Simulation summary

AlRh [#221], vacancy-assisted cadmium migration, on Al's site, paired with a vacancy of Al by PBEsol on r2SCAN geometries (remark: the same calculation in r2SCAN missed its lab check) → activation energy for diffusion with a frozen-in vacancy concentration 2.25 eV